Computed values

Crystal  Symmetry  Case  Method  Remark  Result
HfZrO4  Pc  Mg on Hf's site next to Sr on Hf's site, polar orthorhombic phase, Hf and Zr in alternate (001) planes, charge -1, spin 1/2, about C1 symmetry, nucleus: O with 1 O at 1.33 Å, 1 Mg at 2.13 Å and 1 Zr at 2.27 Å, with the most spin  DFT-HSE06  this charge is never the stable one  oxygen-17 hyperfine interaction tensor eigenvalue closest to zero 38.0 MHz; ¹⁷O A-tensor eigenvalue of intermediate magnitude 41.5 MHz; largest-magnitude principal value of the ¹⁷O hyperfine tensor -200 MHz; A_iso^core(¹⁷O) 65.8 MHz
GaAlAs2 (P-4m2) with a substitutional Mg concentration of 3.4×10²⁰/cm³ (3.12% of Al lattice sites)  -  ordered alloy, periodic array of neutral dopants, at the undoped r2SCAN lattice, no spin-orbit coupling  TASK on r²SCAN geometries  not checked against measurements  valence-band shift ΔE_v relative to the undoped crystal, aligned at the host cores 0.057 eV; retained spectral weight at the valence band maximum (VBM) 94 %; VBM weight on Mg 0.4 %; doping-induced conduction band edge shift (aligned at the host cores) 0.028 eV; retained spectral weight at the conduction band minimum (CBM) 99 %; projection of the CBM state onto Mg 0.0 %
gaseous V(O)H3  -  name: trihydridooxovanadium  binary-encounter-Bethe (BEB) theory on G0W0 levels//ωB97X-D3(BJ)  not checked against measurements  peak electron-impact TICS 6.43 Å²; electron energy at the ionization cross section maximum 84 eV
α-cristobalite SiO2(101), reconstructed and bearing NH2, with 4.9 NH2 nm⁻² replaced by F  -  1.63 nm² cell  r²SCAN+rVV10  a rebuilt layer, which a real surface needn't reach; the surface is metastable, as it has a lower form  no. of broken back bonds (whole cell) 4
O interstitial in amorphous InGaZnO4 (cooling rate 3 K/ps)  -  at a site where it rests at charge 0 as a peroxide ion, with O bonded to Zn at 2.08 Å, Ga at 2.20 Å, Zn at 2.21 Å, and O bonded to Ga at 1.93 Å, In at 2.20 Å  DD-PBE0  a learned potential made the glass; not checked against measurements, and a related check on crystals missed; a single hole may be bound too weakly; one site in one model; includes a lasting rearrangement of the glass  charge-state transition level (−/2−) under the CBM 1.78 eV; charge-state transition level (−/2−) referenced to the VBM 1.65 eV
amorphous oxide with a metal composition of In:Ga:Zn = 4:1:1  -  In atom (bonded to 6 O; 2.31 Å from the defect) at an O vacancy (charge +2; the missing O was bonded to 4 In; nearest metals In at 2.0 Å, In at 2.3 Å, In at 2.5 Å, In at 2.6 Å and In at 3.1 Å)  LAK on r²SCAN geometries  such values missed their lab check, which had only other elements; a learned potential made the glass; includes a lasting rearrangement of the glass  quadrupole coupling constant C_Q of ¹¹⁵In 183 MHz
N transport along the Σ9 (221) symmetric [1-10]-tilt grain boundary in face-centered cubic Cu  -  -  DFT-r2SCAN  this method missed its lab check  ΔE_seg (reference: most stable solute site in bulk Cu, negative = segregation favored) -0.58 eV
(100)-oriented Si0.5Ge0.5 in the 2×1 dimer reconstruction with one chemisorbed H at every dimer atom  -  surface Ge atom (bonded to H, Si and Ge, and to C of the adsorbate; 0.1 Å above the adsorbate-free surface's top heavy atom) beside intact adsorbed CH2, coverage 0.82 per nm²  r²SCAN ΔSCF on r²SCAN+rVV10 geometries  one random arrangement of the alloy; partly dissociated, with a bond stretched by over 18%; a 3p hole stands in for the 3d one; at best metastable, as a reacted form is lower; a bond of the surface opens  Ge 3d5/2 CLS in the initial-state approximation, relative to the substrate peak 0.09 eV; relaxation contribution to the Ge 3d5/2 chemical shift with respect to the substrate peak 0.36 eV
amorphous gallium zinc oxide with an atomic Ga:Zn ratio of 1:5  -  Zn atom (bonded to 4 O; 3.40 Å from the defect) at interstitial H (charge -1; as H on metal; nearest metals Zn at 1.6 Å, Zn at 1.6 Å, Zn at 2.8 Å, Zn at 2.9 Å and Zn at 3.2 Å)  HSE06 on r²SCAN geometries  such values missed their lab check; a learned potential made the glass; usually not the lowest form at this charge; includes a lasting rearrangement of the glass  ⁶⁷Zn C_Q -21.3 MHz
Al(acac)I2* → Al(acac)I* + I* on the Al/Ir-terminated IrAl(110) surface  -  acac: acetylacetonate  harmonic transition-state theory on optB88-vdW//rev-vdW-DF2  the same calculation in rev-vdW-DF2 missed its lab check on barriers  log10(k_1/s⁻¹), forward step, T = 200 °C 11.3; log10(k_1/s⁻¹), forward step, T = 300 °C 11.5; log10(k_1/s⁻¹), forward step, T = 400 °C 11.7; log10 of the reverse rate constant in s⁻¹ at 300 °C, per site at unit coverages 4.9; log₁₀ of the surface reaction probability per collision from the gas phase at 300 °C 0.0
amorphous HfO2 on monolayer WSe2  -  Se vacancy (charge -2; 1.6 Å into the monolayer WSe2 from the interface; nearest its centre are W at 2.4 Å, W at 2.4 Å and W at 2.6 Å) in a stack  PBEsol on HSE06+D3(BJ) geometries  atoms' shifts narrowly missed their lab check; one small model of the interface  initial-state contribution to the defect-induced Se 3d binding-energy shift of an atom 3.3 Å from the defect's center -0.58 eV; initial-state contribution to the defect-induced Se 3d binding-energy shift of an atom 3.5 Å from the defect's center -0.93 eV; initial-state contribution to the defect-induced O 1s binding-energy shift of an atom 3.5 Å from the defect's center -0.20 eV; initial-state contribution to the defect-induced Hf 4f binding-energy shift of an atom 3.9 Å from the defect's center -0.16 eV; defect-induced ΔE_B(W 4f) (initial state, averaged over 2 atoms 4.1 Å from the defect center) -0.54 eV; initial-state contribution to the defect-induced W 4f binding-energy shift of an atom 4.2 Å from the defect's center -0.60 eV
orthorhombic Hf0.5Zr0.5O2(100)/amorphous SiO2 stack  -  Si atom (bonded to 4 O at 1.58 to 1.64 Å; 3.9 Å from the defect's centre; 0.5 Å into the amorphous SiO2 from the interface) at interstitial H (charge +1; 1.0 Å into the amorphous SiO2 from the interface) in a stack  r²SCAN ΔSCF on HSE06 geometries  atoms' shifts narrowly missed their lab check; one small model of the interface; the alloy is an ordered stand-in; the frozen core made Si's shifts 12% too large in test molecules  ΔE_B(Si 2p) relative to the same atom in the defect-free system 0.10 eV
gaseous Sn(NEtMe)2  -  name: bis(ethylmethylamido)tin  G0W0@ωB97X-D3(BJ)//ωB97X-D3(BJ)  -  vertical ionization energy from occupied level 1 (counted from the HOMO, degenerate levels as one) 7.7 eV
bilayer of α-In2Se3-type Al2Se3 (fourfold side up) on α-In2Se3-type Al2Se3 (fourfold side down) in AbBcA CaBbC stacking  -  sites lettered from the bottom, anions in capitals  r²SCAN+rVV10  not checked against measurements  total energy minus that of the AbBcA BcAaB stacking 6.06 meV per unit cell; vertical separation between the closest atomic planes of neighboring layers 3.333 Å; interlayer shear mode frequency in the rigid-layer approximation 12.7 cm⁻¹; wavenumber of the rigid-layer breathing mode 26.6 cm⁻¹
Al3O3N (amorphous)  -  one triplet O2 molecule, at one cell's lowest site, centred 2.43 Å from the nearest atom of the undisturbed glass, closest contact O to O 2.54 Å, at rest  r²SCAN+rVV10  a learned potential made the glass; bonds of the glass change; the search can miss sites where the gas takes an electron or reacts  rigid-host harmonic ω_max of the guest 1560 cm⁻¹; guest harm. vib. freq. (2nd highest, glass fixed) 240 cm⁻¹; harmonic wavenumber ν̃ of the 3rd highest guest mode in a rigid glass matrix 210 cm⁻¹; guest harm. vib. freq. (4th highest, glass fixed) 180 cm⁻¹; guest harm. vib. freq. (5th highest, glass fixed) 160 cm⁻¹; guest harm. vib. freq. (6th highest, glass fixed) 70 cm⁻¹
diamond(100)-(2×1), with one H on each dimer atom, after adsorbing 1.0 HF per nm²  -  removal of one surface atom as CH2(g), 1.01 nm² cell  HSE06//r²SCAN+rVV10  not checked against measurements; a rebuilt layer, which a real surface needn't reach; an upper bound  lowest-energy removal cost among the sites examined, any ligands taken off the surface 6.16 eV
AlN(0001) with NH2 (θ = 3/4) and NH3 (θ = 1/4) coadsorbed on separate top-layer Al atoms  -  surface Al atom (bonded to 3 N, and to O of the adsorbate; 1.9 Å below the adsorbate-free surface's top heavy atom) beside reacted CO2 (turned into CH2NO2 (with NH2 from the slab, on Al)), coverage 1.00 per nm²  r²SCAN ΔSCF on r²SCAN+rVV10 geometries  its lab check passed, but had no case like this; the slab has an unscreened polarization field; other products may be lower  relaxation contribution to the Al 2p3/2 chemical shift with respect to the substrate peak 0.21 eV
N on O's site near the interface of amorphous SiO2 on amorphous InGaZnO4 (model 2)  -  3.5 Å into the amorphous InGaZnO4 from interface 1  HISS  one site in one model; shallow levels aren't counted; the defect moves or rebonds away from this site; includes a wider rearrangement of the stack  most stable defect charge state with the Fermi energy at the amorphous InGaZnO4 valence-band edge 7 e
4H-silicon carbide  P6_3mc  substitutional Ga impurity at the Si site adjacent to a substitutional Mg impurity at the Si site, 4H polytype, charge 0, spin 3/2, on the hexagonal site of Si and the quasi-cubic site of Si, about Cs symmetry, nucleus: Si with 4 C at 1.86 to 1.88 Å, 3.89 Å from the atom with the most spin, mean of 2 alike  DFT-HSE06  -  spin density integrated over the atom's Voronoi cell 0.007 electrons; l = 0 projected spin population in the atom's PAW sphere -0.003 electrons; p contribution to the site's PAW-sphere spin magnetisation -0.005 electrons; d-projected spin magnetization within the atom's PAW sphere 0.011 electrons
missing nitrogen atom with 2 added hydrogen atoms near the interface of SiO2 with the polar faces of Al0.25Ga0.75N  -  1.3 Å into the Al0.25Ga0.75N from interface 1, the metal face, (0001), of Al0.25Ga0.75N against SiO2  DFT-HSE06  one site in one model; its depth differs with its charge  net magnetic moment (spin only) in charge state -3 0.00 μB
monoclinic hafnium oxide  P2_1/c  substitutional Lu impurity at the Hf site adjacent to a substitutional Zr impurity at the Hf site, charge +1, spin 1, about C1 symmetry, nucleus: O with 2 Hf at 2.04 to 2.09 Å and 1 Lu at 2.13 Å, 2.84 Å from the atom with the most spin  PBEsol on HSE06 geometries  -  isotropic ¹⁷O HFCC -3.46 MHz; ¹⁷O dipolar hyperfine coupling T (A∥ = a_iso + 2T) -4.98 MHz; ¹⁷O quadrupole coupling constant 1.55 MHz; spin density integrated over the atom's Voronoi cell 0.093 electrons
amorphous oxide with a metal composition of In:Ga:Zn = 3:1:1  -  In atom (bonded to 5 O; 2.62 Å from the defect) at interstitial H (charge -1; as a hydroxyl; nearest metals Zn at 2.5 Å, In at 2.6 Å, In at 2.6 Å, Ga at 2.6 Å and In at 2.9 Å)  LAK on r²SCAN geometries  such values missed their lab check, which had only other elements; a learned potential made the glass; metals trap two of the electrons, and in HSE06 such forms are almost never as stable as charge +1; includes a lasting rearrangement of the glass  quadrupole coupling constant C_Q of ¹¹⁵In -344 MHz
As dangling bond backed by one each of Al, Ga and In, with an S atom added, near the interface of Al2O3 on As-terminated In0.5Ga0.5As(001)  -  0.8 Å into the In0.5Ga0.5As from interface 2, the lower As-terminated (001) face of In0.5Ga0.5As against Al2O3  DFT-HSE06  one site in one model; one charge is only metastable; a lower structure may be missing; the passivant also bonds to other atoms; this method missed its lab check  +1/0 trap level above the In0.5Ga0.5As valence band edge -0.09 eV
clean Ta(110) single-crystal surface  -  ordered monolayer of the amine C18H39N (R-NH2 → RNH2*, R = octadecyl)  optB88-vdW on rev-vdW-DF2 geometries  not checked against measurements; a small difference, which magnifies errors  ΔE per added molecule (3.72 → 4.35 molecules/nm², ΔE < 0 favorable) -1.7 eV; ΔE per added molecule (4.35 → 5.21 molecules/nm², ΔE < 0 favorable) -3.3 eV
tellurobismuthite (bismuth telluride)  -  Ru interstitial  DFT-HSE06  a lower state may be missing; a charge may not be stable; this method missed its lab check on levels  full width at half maximum of the emission band at 300 K for hole capture at charge +1 0.20 eV
single iron adatom on the bare NiSi(010) surface indexed in the Pnma setting with b as the smallest lattice parameter  -  -  transition-state theory on RPBE with r²SCAN+rVV10's prefactor  the same calculation in r2SCAN+rVV10 missed its lab check on barriers; probably depends on the cell's size; functionals disagree on its spin; the thin slab distorts; the surface is metastable, as it has a lower form  adatom hop rate per path along the second-easiest diffusion direction at 25 °C 2.2e-17 s⁻¹; adatom hop rate per path along the second-easiest diffusion direction at 100 °C 1.9e-11 s⁻¹; adatom hop rate per path along the second-easiest diffusion direction at 250 °C 0.00011 s⁻¹; adatom hop rate per path along the second-easiest diffusion direction at 400 °C 0.60 s⁻¹
AuAl  P21/m  interstitial N next to a vacancy of Al, vacancy on the 2e Al site whose nearest neighbor is Au at 2.61 Å, cell with β = 92°  DFT-r2SCAN  not checked against measurements; a lower pair with a displaced host atom isn't counted; a host atom left its site as it relaxed; may depend on the cell's size; only metastable, as the same atoms are lower as a pair  defect formation energy relative to the lowest-energy N site at the Au-rich limit where a native defect becomes spontaneous 1.08 eV; defect formation energy relative to the lowest-energy N site at the Al-rich limit where a native defect becomes spontaneous 3.01 eV; E_f − E_f,min for N sites at mid-range chemical potentials 2.05 eV
rutile tin dioxide  P4_2/mnm  substitutional N impurity at the O site, net spin 2 μB at charge +1 and 1 μB at charge 0  HSE06 + one-dimensional multiphonon theory  one charge is never the lowest (negative U); from an extrapolated curve; other routes probably dominate; such values missed their lab check badly, and real capture can be far faster  electron trapping cross-section at 300 K, direct multiphonon mechanism, trap charge +1 before capture 9.9e-18 cm²; electron trapping cross-section at 150 K, direct multiphonon mechanism, trap charge +1 before capture 1.6e-18 cm²; electron trapping cross-section at 450 K, direct multiphonon mechanism, trap charge +1 before capture 3.4e-17 cm²; electron capture coefficient C_n at 300 K by direct multiphonon capture, initial charge state +1 2.4e-10 cm³/s; local Arrhenius activation energy of the electron-capture cross-section σ_n at about 300 K, trap charge +1 before capture 0.08 eV
reactant adduct in the vapor-phase protolysis step Pt(NH2)F5 + NH3 → Pt(NH2)2F4 + HF  -  triplet  r²SCAN-D4//ωB97X-D3(BJ)  not checked against measurements; strong spin-orbit coupling is left out  enthalpy minus the summed enthalpies of the isolated reactants, all at 298 K -91.6 kJ/mol
amorphous In-Ga oxide (In:Ga = 1:1)  -  O atom (bonded to 2 In and 1 Ga at 1.80 to 2.21 Å), defect-free, quenched sample 8  r²SCAN with semicore states  such values missed their lab check; a learned potential made the glass; the sign means little, as η is near 1  ¹⁷O C_Q 4.47 MHz
monoclinic zirconia  P2_1/c  N interstitial, net spin 1 μB at charge 0 and 0 μB at charge -1, in a metastable form at charge 0  DFT-HSE06  one charge is never the lowest (negative U); such values missed their lab check  relaxation energy in charge state 0, from the equilibrium geometry of charge state -1 1.51 eV; Huang–Rhys factor on the q = 0 potential energy surface, starting from the q = -1 structure 43; effective phonon energy ħΩ in charge state 0, along the 0/-1 configuration coordinate 31 meV; relaxation energy in charge state -1, from the equilibrium geometry of charge state 0 1.53 eV; Huang–Rhys factor on the q = -1 potential energy surface, starting from the q = 0 structure 36; effective phonon energy ħΩ in charge state -1, along the 0/-1 configuration coordinate 39 meV
c-silicon  -  substitutional C dopant adjacent to a substitutional S dopant, net spin 1 μB at charge +1 and 0 μB at charge 0  DD-r²SCAN  such values missed their lab check  relaxation energy in charge state +1, from the equilibrium geometry of charge state 0 0.11 eV; Huang–Rhys factor on the q = +1 potential energy surface, starting from the q = 0 structure 2.9; effective phonon energy ħΩ in charge state +1, along the +1/0 configuration coordinate 36 meV; relaxation energy in charge state 0, from the equilibrium geometry of charge state +1 0.11 eV; Huang–Rhys factor on the q = 0 potential energy surface, starting from the q = +1 structure 2.9; effective phonon energy ħΩ in charge state 0, along the +1/0 configuration coordinate 39 meV